Computed values

Within HSE06 on r2SCAN geometries, a Zn atom (bonded to 5 O; to 4 O without the defect; 3.72 Å from the defect) at an O vacancy holding one H (charge -1; as H on metal; the missing O was bonded to 2 In and 2 Zn; nearest metals Zn at 1.8 Å, In at 2.3 Å, In at 2.4 Å, Zn at 2.7 Å and Zn at 3.6 Å) in non-crystalline In-Zn oxide of metal composition In:Zn = 1:5 (remark: such values missed their lab check; a learned potential made the glass; it may ionize in a larger cell; metals trap two of the electrons, and in HSE06 such forms are almost never as stable as charge +1) is found to have an electric quadrupole interaction constant C_Q(⁶⁷Zn) of 10.7 MHz.
Within HSE06 on r2SCAN geometries, a Zn atom (bonded to 4 O; 2.91 Å from the defect) at interstitial H (charge +1; as a hydroxyl; nearest metals In at 2.5 Å, In at 2.6 Å, In at 2.7 Å, In at 2.8 Å and Zn at 2.9 Å) in non-crystalline In-Zn oxide of metal composition In:Zn = 5:1 (remark: such values missed their lab check; a learned potential made the glass) is found to have an electric quadrupole interaction constant C_Q(⁶⁷Zn) of -23.5 MHz.
Within HSE06 on r2SCAN geometries, a Zn atom (bonded to 5 O; 3.87 Å from the defect) at an O vacancy (charge +2; the missing O was bonded to 1 Ga and 3 Zn; nearest metals Zn at 2.1 Å, Zn at 2.3 Å, Zn at 2.5 Å, Ga at 3.1 Å and Zn at 3.3 Å) in non-crystalline Ga-Zn oxide of metal composition Ga:Zn = 1:2 (remark: such values missed their lab check; a learned potential made the glass; includes a lasting rearrangement of the glass; the sign means little, as η is near 1) is found to have an electric quadrupole interaction constant C_Q(⁶⁷Zn) of -24.1 MHz.
A Zn atom (bonded to 4 O; to 5 O without the defect; 2.23 Å from the defect) at interstitial H (charge +1; as a hydroxyl; nearest metals Zn at 2.2 Å, In at 2.5 Å, In at 2.7 Å, Zn at 2.8 Å and Zn at 2.9 Å) in amorphous In-Zn oxide (In:Zn = 1:2) was studied in HSE06 on r2SCAN geometries (remark: such values missed their lab check; a learned potential made the glass), where its electric quadrupole interaction constant C_Q(⁶⁷Zn) equals -26.0 MHz.
Within LAK on r2SCAN geometries, a Zn atom (bonded to 4 O at 1.95 to 2.05 Å) (the highest in coupling of 3 such) in amorphous mixed oxide of indium, gallium and zinc in the atomic proportions 1:1:4 (defect-free, quenched sample 5) (remark: such values missed their lab check; a learned potential made the glass) is found to have an electric quadrupole interaction constant C_Q(⁶⁷Zn) of 18.3 MHz.
Within r2SCAN, a Zn atom (bonded to 5 O; 3.83 Å from the defect) at interstitial H (charge -1; as a hydroxyl; nearest metals Ga at 2.4 Å, Zn at 2.4 Å, In at 2.7 Å, Ga at 3.0 Å and Ga at 3.0 Å) in amorphous In-Ga-Zn oxide (In:Ga:Zn = 1:3:2) (remark: such values missed their lab check; a learned potential made the glass; metals trap two of the electrons, and in HSE06 such forms are almost never as stable as charge +1) is found to have an electric quadrupole interaction constant C_Q(⁶⁷Zn) of -18.1 MHz and an asymmetry parameter of the nuclear quadrupole interaction of 0.87.
Within HSE06 on r2SCAN geometries, a Zn atom (bonded to 4 O and 1 H; to 4 O without the defect; 2.06 Å from the defect) at interstitial H (charge -1; as H on metal; nearest metals Ga at 1.5 Å, Zn at 2.1 Å, Ga at 2.5 Å, Ga at 2.8 Å and Ga at 2.9 Å) in non-crystalline Ga-Zn oxide of metal composition Ga:Zn = 5:1 (remark: such values missed their lab check; a learned potential made the glass; usually not the lowest form at this charge) is found to have an electric quadrupole interaction constant C_Q(⁶⁷Zn) of 20.9 MHz.
A Zn atom (bonded to 4 O; 3.47 Å from the defect) at an O vacancy holding one H (charge +1; as H on metal; the missing O was bonded to 1 Ga and 3 Zn; nearest metals Zn at 1.9 Å, Ga at 2.0 Å, Zn at 2.0 Å, Zn at 2.4 Å and Zn at 3.1 Å) in non-crystalline Ga-Zn oxide of metal composition Ga:Zn = 1:5 was studied in HSE06 on r2SCAN geometries (remark: such values missed their lab check; a learned potential made the glass; the sign means little, as η is near 1), where its electric quadrupole interaction constant C_Q(⁶⁷Zn) equals -31.4 MHz.
A Zn atom (bonded to 4 O; 3.56 Å from the defect) at an O vacancy holding two H (charge 0; as two H on metals; the missing O was bonded to 2 Ga and 1 Zn; nearest metals Ga at 1.7 Å, Ga at 1.9 Å, Zn at 2.0 Å, Zn at 3.0 Å and Ga at 3.1 Å) in non-crystalline Ga-Zn oxide of metal composition Ga:Zn = 2:1 was studied in HSE06 on r2SCAN geometries (remark: such values missed their lab check; a learned potential made the glass), where its electric quadrupole interaction constant C_Q(⁶⁷Zn) equals -23.9 MHz.
A Zn atom (bonded to 3 O; to 4 O without the defect; 1.78 Å from the defect) at an O vacancy (charge 0; the missing O was bonded to 1 Ga and 3 Zn; nearest metals Ga at 1.6 Å, Zn at 1.7 Å, Zn at 1.8 Å, Zn at 2.7 Å and Zn at 3.0 Å) in amorphous In-Ga-Zn oxide (In:Ga:Zn = 1:3:6) was studied in HSE06 on r2SCAN geometries (remark: such values missed their lab check; a learned potential made the glass), where its electric quadrupole interaction constant C_Q(⁶⁷Zn) equals -21.2 MHz.
Within r2SCAN, a Zn atom (bonded to 4 O; 2.27 Å from the defect) at an O vacancy (charge +2; the missing O was bonded to 2 In, 1 Ga and 1 Zn; nearest metals Zn at 2.3 Å, Ga at 2.3 Å, In at 2.4 Å, In at 2.4 Å and Zn at 3.7 Å) in InGaZnO₄ (amorphous, quench rate = 3 K/ps) (remark: such values missed their lab check; a learned potential made the glass) is found to have an electric quadrupole interaction constant C_Q(⁶⁷Zn) of -28.5 MHz and an asymmetry parameter of the nuclear quadrupole interaction of 0.62.
A Zn atom (bonded to 5 O; 3.79 Å from the defect) at an O vacancy holding one H (charge +1; as H on metal; the missing O was bonded to 3 In and 1 Ga; nearest metals Ga at 1.9 Å, In at 2.2 Å, In at 2.3 Å, In at 2.7 Å and Zn at 3.0 Å) in amorphous In-Ga-Zn oxide (In:Ga:Zn = 3:1:2) was studied in r2SCAN (remark: such values missed their lab check; a learned potential made the glass; the sign means little, as η is near 1), where its electric quadrupole interaction constant C_Q(⁶⁷Zn) equals -14.8 MHz and its asymmetry parameter of the nuclear quadrupole interaction equals 0.90.
A Zn atom (bonded to 5 O; 3.04 Å from the defect) at an O vacancy holding one H (charge +1; as H on metal; the missing O was bonded to 1 In, 1 Ga and 1 Zn; nearest metals Ga at 1.8 Å, Zn at 2.3 Å, In at 2.6 Å, Ga at 3.2 Å and Zn at 3.3 Å) in amorphous mixed oxide of indium, gallium and zinc in the atomic proportions 1:2:1 was studied in HSE06 on r2SCAN geometries (remark: such values missed their lab check; a learned potential made the glass), where its electric quadrupole interaction constant C_Q(⁶⁷Zn) equals 21.4 MHz.
Within LAK on r2SCAN geometries, a Zn atom (bonded to 4 O; 3.48 Å from the defect) at an O vacancy holding two H (charge 0; as one H on metal and a hydroxyl; the missing O was bonded to 2 In and 1 Ga; nearest metals Ga at 1.9 Å, In at 2.3 Å, In at 2.5 Å, Zn at 3.2 Å and Zn at 3.8 Å) in amorphous mixed oxide of indium, gallium and zinc in the atomic proportions 5:1:6 (remark: such values missed their lab check; a learned potential made the glass; it may ionize in a larger cell) is found to have an electric quadrupole interaction constant C_Q(⁶⁷Zn) of 22.3 MHz.
A Zn atom (bonded to 4 O; 2.76 Å from the defect) at an O vacancy holding one H (charge -1; as H on metal; the missing O was bonded to 2 In and 2 Ga; nearest metals Ga at 1.6 Å, In at 2.1 Å, Ga at 2.2 Å, In at 2.8 Å and Zn at 3.4 Å) in amorphous mixed oxide of indium, gallium and zinc in the atomic proportions 3:2:1 was studied in LAK on r2SCAN geometries (remark: such values missed their lab check; a learned potential made the glass; it may ionize in a larger cell; metals trap two of the electrons, and in HSE06 such forms are almost never as stable as charge +1), where its electric quadrupole interaction constant C_Q(⁶⁷Zn) equals 11.1 MHz.
Within HSE06 on r2SCAN geometries, a Zn atom (bonded to 4 O; 3.65 Å from the defect) at an O vacancy (charge +2; the missing O was bonded to 2 In and 1 Ga; nearest metals Ga at 2.0 Å, In at 2.4 Å, In at 2.4 Å, Zn at 3.1 Å and Ga at 3.3 Å) in amorphous In-Ga-Zn oxide (In:Ga:Zn = 2:1:2) (remark: such values missed their lab check; a learned potential made the glass) is found to have an electric quadrupole interaction constant C_Q(⁶⁷Zn) of 16.4 MHz.
Within r2SCAN, a Zn atom (with a share of the trapped electrons; neighbours O at 1.93, 2.10 and 2.25 Å; nearest metal Ga at 2.35 Å; 5.42 Å from the defect) at interstitial H (charge -1; as a hydroxyl; nearest metals Zn at 2.5 Å, Ga at 2.6 Å, Ga at 2.6 Å, Zn at 2.7 Å and Zn at 2.9 Å) in amorphous Ga-Zn oxide (Ga:Zn = 1:1) (remark: such values missed their lab check; a learned potential made the glass; metals trap two of the electrons) is found to have an electric quadrupole interaction constant C_Q(⁶⁷Zn) of 28.2 MHz and an asymmetry parameter of the nuclear quadrupole interaction of 0.75.
A Zn atom (bonded to 4 O; 3.09 Å from the defect) at an O vacancy holding one H (charge +1; as H on metal; the missing O was bonded to 3 In; nearest metals In at 2.1 Å, In at 2.2 Å, In at 2.5 Å, Zn at 3.1 Å and Zn at 3.1 Å) in non-crystalline In-Zn oxide of metal composition In:Zn = 2:1 was studied in r2SCAN (remark: such values missed their lab check; a learned potential made the glass), where its electric quadrupole interaction constant C_Q(⁶⁷Zn) equals 26.0 MHz and its asymmetry parameter of the nuclear quadrupole interaction equals 0.32.
A Zn atom (bonded to 5 O at 1.99 to 2.36 Å) in non-crystalline In-Zn oxide of metal composition In:Zn = 1:1 (defect-free, quenched sample 5) was studied in LAK on r2SCAN geometries (remark: such values missed their lab check; a learned potential made the glass), where its electric quadrupole interaction constant C_Q(⁶⁷Zn) equals 20.8 MHz.
A Zn atom (bonded to 4 O; 3.69 Å from the defect) at interstitial H (charge -1; as H on metal; nearest metals In at 1.8 Å, Zn at 2.4 Å, Zn at 2.5 Å, In at 2.8 Å and Zn at 3.0 Å) in amorphous mixed oxide of indium, gallium and zinc in the atomic proportions 2:1:3 was studied in LAK on r2SCAN geometries (remark: such values missed their lab check; a learned potential made the glass; usually not the lowest form at this charge), where its electric quadrupole interaction constant C_Q(⁶⁷Zn) equals -26.9 MHz.
Within r2SCAN, a Zn atom (bonded to 4 O; 2.91 Å from the defect) at an O vacancy holding one H (charge -1; as H on metal; the missing O was bonded to 2 In and 1 Ga; nearest metals In at 1.6 Å, Ga at 2.4 Å, In at 2.4 Å, Ga at 2.8 Å and Zn at 3.1 Å) in amorphous In-Ga-Zn oxide (In:Ga:Zn = 2:3:1) (remark: such values missed their lab check; a learned potential made the glass; metals trap two of the electrons, and in HSE06 such forms are almost never as stable as charge +1) is found to have an electric quadrupole interaction constant C_Q(⁶⁷Zn) of 11.3 MHz and an asymmetry parameter of the nuclear quadrupole interaction of 0.28.
Within LAK on r2SCAN geometries, a Zn atom (bonded to 4 O; 3.04 Å from the defect) at two interstitial H from a split H2 (charge 0; as one H on metal and a hydroxyl; the metals nearest to either H are Zn at 1.6 Å, Zn at 1.7 Å, Zn at 2.5 Å, Zn at 2.5 Å and In at 2.7 Å) in non-crystalline In-Zn oxide of metal composition In:Zn = 1:3 (remark: such values missed their lab check; a learned potential made the glass; includes a lasting rearrangement of the glass) is found to have an electric quadrupole interaction constant C_Q(⁶⁷Zn) of 11.6 MHz.
Within LAK on r2SCAN geometries, a Zn atom (bonded to 5 O; 3.76 Å from the defect) at an O vacancy holding one H (charge -1; as H on metal; the missing O was bonded to 3 In and 1 Ga; nearest metals In at 1.8 Å, Ga at 1.9 Å, In at 2.4 Å, In at 2.8 Å and In at 3.4 Å) in amorphous mixed oxide of indium, gallium and zinc in the atomic proportions 10:1:1 (remark: such values missed their lab check; a learned potential made the glass; it may ionize in a larger cell; metals trap two of the electrons, and in HSE06 such forms are almost never as stable as charge +1) is found to have an electric quadrupole interaction constant C_Q(⁶⁷Zn) of 12.2 MHz.
A Zn atom (bonded to 4 O; 3.53 Å from the defect) at an O vacancy (charge +2; the missing O was bonded to 2 In and 1 Ga; nearest metals In at 2.3 Å, In at 2.3 Å, Ga at 3.2 Å, Ga at 3.3 Å and Ga at 3.3 Å) in amorphous In-Ga-Zn oxide (In:Ga:Zn = 1:1:2) was studied in LAK on r2SCAN geometries (remark: such values missed their lab check; a learned potential made the glass; includes a lasting rearrangement of the glass), where its electric quadrupole interaction constant C_Q(⁶⁷Zn) equals 28.1 MHz.